Computed values

Task: estimate the HSE06 ΔSCF on r²SCAN+rVV10 geometries result for a Si atom (in F3Si; bonded to 3 F, and to O of the surface) of reacted SiF4 (split into F3Si (on Hf and O) and F (on Hf)) on fluorinated monoclinic HfO2(001), with 7.6 bridging F per nm² (coverage 0.95 per nm²) (remark: not checked against measurements; one of several forms of this termination; the surface is metastable, as it has a lower form; other products may be lower).
Answer: core-level Si 2p3/2 binding-energy shift (relative to Si bonded to 4 F in gaseous SiF4) -1.52 eV